{"compound": "α-phase Al₂O₃(0001) surface after hydroxylation, with an areal density of bridging OH of 15.3 nm⁻²", "system": "reaction O-H* + (O)2AlMe* → (O)3Al* + CH4 (later ligand exchange; following O-H* + AlMe3 → O-AlMe2* + CH4 and then O-H* + O-AlMe2* → (O)2AlMe* + CH4; the grafted Al is bonded to one Al, two O and one OH of the surface), 1.37 nm² simulation cell", "method": "r2SCAN+rVV10", "remark": "not checked against measurements", "reaction energy to the separated products [eV]": 1.78, "reaction energy to separated products at the most favorable site found [eV]": 1.40}
{"compound": "gas-phase reaction HfCl4 + H2S → HfCl3(SH) + HCl", "method": "transition-state theory on ωB97M-V//PBE0-D3(BJ)", "remark": "not checked against measurements; the barrier from the reactants' complex may be much higher", "log10 k_eff (s⁻¹) per molecule at 100 Pa co-reactant pressure and 200 °C": -4.5, "log10 k_eff (s⁻¹) per molecule at 100 Pa co-reactant pressure and 300 °C": -3.1, "log10 k_eff (s⁻¹) per molecule at 100 Pa co-reactant pressure and 400 °C": -2.2}
{"compound": "gas-phase reaction CHF3 → CHF2 + F", "method": "a collision-limit estimate on ωB97M-V//PBE0-D3(BJ) with Lindemann falloff", "remark": "not checked against measurements", "log10 of the upper-bound first-order rate constant (s⁻¹) at 300 °C under 100 Pa of N₂": -33.1}
{"compound": "Ge(001) 2×1 surface without co-adsorbates", "system": "reaction Cl* + H* → HCl(g) (recombinative desorption) at neighbouring atoms of two dimers in one row (Ge-Cl and Sn-H), 2.56 nm² simulation cell", "method": "RPBE//r2SCAN+rVV10", "remark": "not checked against measurements", "reaction energy to the separated products [eV]": 0.72, "ΔEr to the adsorbed product state, prior to desorption [eV]": 0.75, "energy of desorption of the gaseous product [eV]": -0.03}
{"compound": "a 2-atom Ag cluster on α-cristobalite SiO2(101) with 4.9 F per nm²", "system": "lowest form found, unreacted with the surface", "method": "PBEsol", "remark": "the same calculation in r2SCAN+rVV10 missed its lab check", "binding energy per atom relative to isolated adatoms (positive = bound) [eV]": 1.00, "E_(N−1) + E1 − EN (adsorbed clusters and isolated adatom) [eV]": 1.99, "energy per atom relative to the bulk metal [eV]": 2.04, "binding energy per atom relative to free atoms (positive = bound) [eV]": 1.05}
{"compound": "monoclinic ZrO₂", "space_group": "P2₁/c", "system": "Hᵢ–C_O center, charge +1, at a 3-fold site of O, C1 symmetry, atom: the defect's C, with 1 H, 1 O and 3 Zr as neighbours", "method": "r²SCAN", "largest eigenvalue of the on-site force-constant matrix (all other atoms held fixed) [eV/Å²]": 41.3, "self-force constant along the middle principal axis with the rest of the lattice frozen [eV/Å²]": 24.9, "lowest eigenvalue of the single-atom Hessian (all other atoms frozen) [eV/Å²]": 10.7}
{"compound": "HfZrO4", "space_group": "Pc", "system": "Si on Hf's site, polar orthorhombic phase, Hf and Zr in alternate (001) planes, charge 0, C1 symmetry, local vibrational mode: the 2nd highest of 3", "method": "r²SCAN", "remark": "its lab check passed, but had no case like this; the structure may be metastable in r2SCAN", "²⁸Si→³⁰Si isotope shift of the harmonic frequency for the defect's Si atom [cm^-1]": -11.5, "¹⁶O → ¹⁸O isotope shift of the harmonic frequency for an O atom 1.63 Å from the defect Si atom [cm^-1]": -21.3}
{"compound": "the gas-phase ion-pair formation e⁻ + AsH(vinyl) → As(vinyl)⁺ + H⁻ + e⁻", "method": "CCSD(T)//ωB97X-D3(BJ)", "remark": "not checked against measurements", "thermodynamic threshold energy at 0 K [eV]": 10.49}
{"compound": "the reaction Al(N(CH3)2)2(CH3)* → Al(N(CH3)2)(CH3)* + N(CH3)2* on Al-terminated Al3Ti(110)", "method": "optB88-vdW//rev-vdW-DF2", "remark": "this method puts whole depositions too far uphill", "reaction energy E_rxn, non-interacting separate adsorbates [eV]": 0.02}
{"compound": "low-k organosilicate glass (SiCOH) with a 2:3 CH3:Si ratio (Si₂₇C₁₈O₄₅H₅₄ supercell)", "system": "reaction Si-CH3 + H2O → Si-OH + CH4 of one molecule with one Si-CH3 bond, final state of the reaction at one representative bond, initial d(Si–C) = 1.83 Å, attacked Si bound to 3 O + 1 C, leaving C to 3 H + 1 Si, initial angles to the bond at C = 108°, 111°, 113°", "method": "r2SCAN+rVV10", "remark": "the glass is a bond-switching model", "Si–O distance (attacked atom to the molecule's O) [Å]": 1.62}
{"compound": "an adlayer of acac on Al/Co-terminated CoAl(110)", "system": "1.6 nm² cell, acac: acetylacetonate", "method": "r2SCAN+rVV10//rev-vdW-DF2", "remark": "not checked against measurements; at best metastable in rev-vdW-DF2; the slab's lower magnetic state isn't used", "coverage-dependent average formation energy per adsorbate, θ = 2.5 nm⁻², relative to CH₄, H₂O and H₂ in the gas phase [eV]": 4.06}
{"compound": "zinc-blende ZnSe", "space_group": "F4̄3m", "system": "Ag_Zn center", "method": "HSE06", "nearest-neighbor Ag-Se distance (charge state -1) [Å]": 2.54, "displacement of Ag from the lattice site in charge state -1 [Å]": 0.07}